formula & symmetry & case & method & remark & result \\
\hline
(110) face of bare niobium & - & ordered monolayer of the phosphonic acid C6H7O3P (R-PO(OH)2 → RPO3H* + ½ H2, R = phenyl), 4.34 molecules per square nanometre, with 2 in the computational cell & rev-vdW-DF2 & this kind of calculation missed its lab check; such changes were mostly too negative & ΔWF upon coating -2.47 eV \\
amorphous LaAlO3 & - & one N2 molecule, at one cell's lowest site, centred 2.39 Å from the nearest atom of the undisturbed glass, closest contact N to Al 2.25 Å, at rest & r2SCAN+rVV10 & a learned potential made the glass; bonds of the glass change & highest harmonic eigenfrequency of the guest with the glass immobilised 2450 cm-1; 2nd highest harmonic vibrational wavenumber of the guest in the rigid glass 310 cm-1; guest harm. vib. freq. (3rd highest, glass fixed) 200 cm-1; guest harm. vib. freq. (4th highest, glass fixed) 200 cm-1; guest harm. vib. freq. (5th highest, glass fixed) 180 cm-1; guest harm. vib. freq. (6th highest, glass fixed) 150 cm-1 \\
single Co adatom on Cu(100) with 0.25 ML Zn substituted into the top layer & - & - & r2SCAN+rVV10 & not checked against measurements; the added element's arrangement is assumed & lowest-barrier direction's hop activation energy 0.662 eV; adatom–surface atom exchange barrier, Eex 0.789 eV \\
clean (110) surface of GaAs strained in-plane by +3.0% & - & reaction AsH3(g) → AsH2* + H* (dissociative adsorption; AsH2 goes to the Ga atom and H to the As atom) at two bonded surface atoms (bare Ga and bare As), 1.44 nm² slab cell & RPBE//r2SCAN+rVV10 & not checked against measurements & precursor-state adsorption energy before reaction (negative = bound) -0.07 eV; reaction energy relative to the separated reactants -0.20 eV \\
a-In–Ga–Zn–O with cation ratio In:Ga:Zn = 2:1:1 & - & Ga atom (bonded to 4 O; to 5 O without the defect; 2.30 Å from the defect) at an O vacancy (charge +2; the missing O was bonded to 1 In, 2 Ga and 1 Zn; nearest metals In at 1.9 Å, Ga at 2.2 Å, Zn at 2.2 Å, Ga at 2.3 Å and Zn at 2.9 Å) & DFT (r2SCAN) & not checked against measurements; a learned potential made the glass; without the cell's charged background, about 0.2 eV higher per unit of positive charge; with the core hole its sign may differ & Ga 1s binding energy shift in the initial-state approximation, relative to the Ga mean in the pristine film 0.27 eV; initial-state gallium 1s core-electron binding energy minus that of the same atom without the defect 0.18 eV \\
hydroxylated α-Al₂O₃ (0001) with a bridging OH density of 15.3 nm⁻² & - & reaction O-H* + AlMeCl2 → O-AlCl2* + CH4 (first ligand exchange), periodic cell with a 1.37 nm² cross section & RPBE//r2SCAN+rVV10 & not checked against measurements & energy of adsorption of the unreacted species (exothermic taken as negative) -0.85 eV; final-state energy with the by-product desorbed, referenced to the isolated reactants -2.11 eV; final-state energy with the by-product desorbed, referenced to the isolated reactants (best site found) -2.34 eV; ΔE_rxn from separated reactants to products still adsorbed on the surface -2.00 eV; ΔE_des (gaseous product) -0.11 eV \\
fifth intermediate in the aqueous cleavage of the Si-N bond of Si(NH2)2(OH)-NHSiH3 (a cluster model of silicon nitride) by HF & - & 6 further explicit waters, etchant at 1 mol/L, associative path; at this point: adduct & B3LYP-D4/C-PCM & - & d(Si–N) for the bond to the leaving group 1.981 Å; length of the new Si-F bond 1.730 Å; angle between the newly formed bond and the leaving-group bond 88 ° \\
orthorhombic HfO₂ & Pca2₁ & defect pair of substitutional C on the O site and the H interstitial, charge 0, spin 1/2, on the O site with 3 Hf at a mean 2.10 Å, about C1 symmetry, nucleus: Hf with 6 O at 2.05 to 2.27 Å and 1 C at 2.27 Å, 2.27 Å from the atom with the most spin & DD-PBE0 on HSE06 geometries & this charge is never the stable one; the electron may be partly the host's own; the isotropic part lacks core polarization & ¹⁷⁷Hf isotropic hyperfine parameter a_iso 71.3 MHz; ¹⁷⁷Hf anisotropic hyperfine parameter b (A∥ = a + 2b) 7.53 MHz \\
HfSiO4 & I41/amd & F on O's site next to a vacancy of O, charge -1 & DFT (r2SCAN) & - & net atomic charge from Bader analysis for one O atom 5.8 Å from the center of the defect -1.43 e \\
β-Si₃N₄ (0001) surface with NH₂ and NH densities of 6.0 and 6.0 nm⁻², respectively & - & reaction N-H* + B2H6 → N-B2H5* + H2 (first ligand exchange), 1.50 nm² slab cell & ωB97M-V//r2SCAN+rVV10 with a CCSD(T) cluster correction & r2SCAN+rVV10 missed its lab check on barriers; a higher saddle may lie on the way; other bonds change too; the saddle covers only a later part of the step; the saddle covers only part of the step & barrier for the back reaction of the adsorbed products 1.76 eV \\
single Co atom adsorbed on a pseudomorphic Ag bilayer on Mo(110) & - & - & transition-state theory on r2SCAN+rVV10 & not checked against measurements; a lower site may have been missed; a lower route may have been missed; the added element's arrangement is assumed; the prefactor is assumed, and may be tenfold off & site-exchange rate per path with a top-layer atom, 25 °C 0.44 s⁻¹; site-exchange rate per path with a top-layer atom, 100 °C 170 s⁻¹; site-exchange rate per path with a top-layer atom, 250 °C 150000 s⁻¹; site-exchange rate per path with a top-layer atom, 400 °C 6.6e+06 s⁻¹ \\
amorphous ternary oxide containing gallium and zinc in a mole ratio of 2 to 1 & - & O atom (bonded to 2 Ga and 1 Zn; 2.76 Å from the defect) (the lower in coupling of 2 such) at an O vacancy holding one H (charge -1; as H on metal; the missing O was bonded to 2 Ga and 1 Zn; nearest metals Zn at 1.8 Å, Ga at 1.8 Å, Ga at 2.4 Å, Ga at 3.0 Å and Ga at 3.2 Å) & DFT (r2SCAN) & such values missed their lab check; a learned potential made the glass; it may ionize in a larger cell; metals trap two of the electrons & ¹⁷O NMR quadrupolar coupling parameter C_Q 4.17 MHz; electric-field-gradient (EFG) asymmetry η 0.36 \\
(111) face of bare nickel & - & ordered monolayer of the alkyne C8H6 (R-C≡CH → RCC* + ½ H2, R = phenyl), 4.81 molecules per square nanometre, with 2 in the computational cell & r2SCAN+rVV10 on rev-vdW-DF2 geometries & this kind of calculation missed its lab check; such changes were mostly too negative & ΔWF upon coating -1.16 eV \\
N₂ on the hfac-covered Ru(0001) surface (1.3 hfac nm⁻²) & - & 1.59 nm² cell, hfac: hexafluoroacetylacetonate & RPBE//rev-vdW-DF2 & the same calculation in rev-vdW-DF2 missed its lab check on clean surfaces; the clean surface's cell may differ in width & weakening of adsorption relative to the clean surface (positive if weaker) 0.09 eV \\
hexagonal NTa & P6̄m2 & substitutional Pd on the N site & DFT (r2SCAN) & - & QTAIM atomic charge q(Pd) -0.98 e; Pd magnetic moment 0 μB; relaxation volume 15.6 Å^3; shortest palladium-tantalum distance 2.40 Å; shortest palladium-nitrogen distance 2.95 Å \\
free-standing Hf₀.₅Zr₀.₅O₂ slab (parent phase: tetragonal P42/nmc, orientation: (001), cation layers: 6) & - & Miller indices referred to a 3.6 × 3.6 × 5.2 Å cell, alternating Hf and Zr planes, 1 HF adsorbed per 26 Å² cell on each surface & r2SCAN+rVV10 & not checked against measurements; the film left that phase as it relaxed, and what it became depends on the search; the bare film is only metastable & binding energy per adsorbed HF relative to the pristine film (negative for favorable binding) -2.656 eV \\
polar orthorhombic (Pca21) Hf0.5Zr0.5O2 with Er on 6.25% of the cation sites and compensating vacancies on 1.56% of the O sites & - & (111) film at +2% biaxial strain, one quasi-random Hf15Zr15Er2O63 cell, uniform polarization reversal with the polar and spacer layers swapping roles & r2SCAN+rVV10 & - & average relative displacement of anions and cations on polarization reversal 0.484 Å; effective charge of an anion over its travel -1.95 e \\
rhombohedral YOF & R-3m & Cr on Y's site & DD-RSH-CAM & less sure for a partly filled d or f shell; the carriers may be the host's own; a charge may not be stable; the host's gap may be too wide; this method missed its lab check & (+2/+3) triple donor level above the valence band 0.97 eV; (+2/+3) triple donor level below the conduction band 7.56 eV; (-2/-1) double acceptor level above the valence band 7.44 eV; (-2/-1) double acceptor level below the conduction band 1.08 eV; (-3/-2) triple acceptor level above the valence band 8.03 eV; (-3/-2) triple acceptor level below the conduction band 0.49 eV \\
clean (111) surface of iridium & - & C atom (bonded to 2 H, N and C; C-N 1.46 Å, C-C 1.52 Å) of intact adsorbed Zr(NEtMe)4, at a coverage of 0.63/nm² & r2SCAN on r2SCAN+rVV10 geometries & - & Bader atomic charge q(C) in the electronic ground state 0.35 e; QTAIM charge of C in the presence of the core hole, including the hole's charge -0.77 e; increase in the adsorbate's Bader electron population with the core hole (an overestimate of the charge transfer) 0.47 \\
rhombohedral GaInO₄Zn & R3m & substitutional B on the In site, q=+3, 1 unpaired electron, B off its site, ordered cell, phonon–free-carrier scattering off, defect density 1×10²⁰ cm⁻³ & r2SCAN + T-matrix and Boltzmann transport & this method missed its lab check on dopants that give free carriers; the defect's scattering is probably a little low; leaves out scattering by the defect's spin or reorientation; the real, disordered material conducts heat much less well & average rate of phonon scattering by defects at 0.5 THz from bond-stiffness changes alone 0.27 ns⁻¹; average rate of phonon scattering by defects at 1 THz from bond-stiffness changes alone 4.5 ns⁻¹; average rate of phonon scattering by defects at 1.5 THz from bond-stiffness changes alone 23 ns⁻¹; average rate of phonon scattering by defects at 2 THz from bond-stiffness changes alone 94 ns⁻¹; average rate of phonon scattering by defects at 3 THz from bond-stiffness changes alone 120 ns⁻¹; average rate of phonon scattering by defects at 4 THz from bond-stiffness changes alone 150 ns⁻¹ \\
α-quartz GeO2 & P3121 & N on O's site next to N on O's site, charge -1, spin 1/2, about C1 symmetry, nucleus: O with 2 Ge at 1.73 to 1.77 Å, 2.91 Å from the atom with the most spin & DD-PBE0 on HSE06 geometries & this charge is never the stable one & ¹⁷O A_iso -5.37 MHz; ¹⁷O anisotropic hfi parameter (A∥ − a)/2 -2.65 MHz; ¹⁷O NQCC -7.81 MHz; Voronoi spin population of the atom 0.014 electrons \\
H_i defect in amorphous In-La oxide, cation ratio In:La = 5:1 & - & +1 charge, hydroxyl H on an O linked to In at 2.18, 2.24 Å and La at 2.68 Å, next O at 1.67 Å from H & DFT (r2SCAN) & a learned potential made the glass; this method's wavenumbers just missed their lab check & O-H stretching vibration wavenumber without anharmonic correction 2934 cm-1; d(O–H) 1.006 Å; net charge on H by Bader partitioning 0.62 e \\
antipolar Pbca phase of HfO₂ with 12.5% of the cations replaced by La, another 6.25% by Si and 3.12% of the O atoms removed for charge compensation & - & fully relaxed, single Hf₂₆La₄Si₂O₆₂ SQS & HSE06 on r2SCAN+rVV10 geometries & not checked against measurements & theoretical energy gap (counting any defect levels) 5.66 eV \\
orthorhombic PdSi & Pnma & free-standing 0.84 nm thick (100) film, 12 atomic layers, Si termination top and bottom, bulk-truncated d12(Si–Pd) = 0.97 Å & DFT (r2SCAN) & this method missed its lab check on elements' work functions & work function 4.88 eV \\
cubic ordered AlSb₀.₇₅As₀.₂₅ & P4̄3m & substitutional Ir on the Al site, ordered alloy, under the most favorable growth conditions for the defect, Δμ_Ir = -1.59 eV and Δμ_Al = -0.48 eV relative to the elemental phases & r2SCAN+rVV10 with HSE06 band edges & not checked against measurements & E_f(q = +2, EF = E_VBM) 2.81 eV; E_f(q = -1, EF = E_VBM) 4.62 eV; E_f(q = -2, EF = E_VBM) 6.16 eV; E_f(q = -3, EF = E_VBM) 8.39 eV \\
orthorhombic MoN & Pnma & substitutional Os on the N site, chemical potentials bounded by the elemental phases or spontaneous vacancy formation, competing compounds not considered & optB86b-vdW on r2SCAN geometries & not checked against measurements; the perfect host can distort, which makes this less sure & defect formation energy of dissolved Os, Mo-rich chemical potentials, bulk Os reference 6.81 eV; defect formation energy of dissolved Os, N-rich chemical potentials, bulk Os reference 7.89 eV \\
wet-etch step in which aqueous F⁻ breaks the Si-O bond of the SiO₂ cluster model Si(OSiH₃)F₂-OSiH₃ & - & plus 6 explicit H2O, etchant conc. 1 M, proceeding associatively & r2SCAN-D4/SMD//B3LYP-D4 & this method missed its lab check; the change with temperature is unreliable & log₁₀(k_TST/s⁻¹) per bond (80 °C, [etchant] = 1 M) 7.2 \\
protolytic elimination of HCl from RhCl₃ + HBr to form RhBrCl₂ in the gas phase & - & - & PW6B95-D3(BJ)//ωB97X-D3(BJ) & the same calculation in ωB97M-V missed its lab check on activation energies; a ground state's spin is unsure & ΔH‡(298 K) relative to separated reactants on the singlet surface -25.8 kJ/mol \\
4H-CSi & - & defect pair of substitutional Al on the Si site and substitutional B on the C site, 4H polytype, charge 0, on the C site with 4 Si at 1.89 Å and the Si site with 4 C at 1.89 to 1.90 Å, atom: B with 3 Si at 1.92 to 1.93 Å and 1 Al at 2.30 Å, part of the defect & DFT (r2SCAN) & - & ground-state q_Bader(B) -2.11 e \\
P21/c HfO₂ with 6.25% of the cations replaced by Y and 6.25% by Ta & - & in-plane lattice fixed to the polar phase's (001) plane at +2% biaxial strain, most stable orientation of this phase, one Hf₂₈Y₂Ta₂O₆₄ special quasirandom structure & HSE06 on r2SCAN+rVV10 geometries & not checked against measurements & theoretical energy gap (counting any defect levels) 5.20 eV \\
wurtzite AlN & - & defect pair of substitutional C on the N site and substitutional Hf on the Al site, spin-1/2 defect with charge +1 in a roughly C_3v configuration & PBEsol on HSE06 geometries & - & N↑ − N↓ summed over all Al atoms 0.04 electrons; N↑ − N↓ summed over all C atoms 0.56 electrons; N↑ − N↓ summed over all Hf atoms 0.12 electrons; N↑ − N↓ summed over all N atoms 0.28 electrons \\
polar orthorhombic (Pca21) HfO2 with Sn on 6.25% of the cation sites & - & (001) film at 0% biaxial strain, one quasi-random Hf30Sn2O64 cell, uniform polarization reversal with the polar and spacer layers swapping roles & r2SCAN+rVV10 & - & average relative displacement of anions and cations on polarization reversal 0.561 Å; effective charge of an anion over its travel -1.94 e \\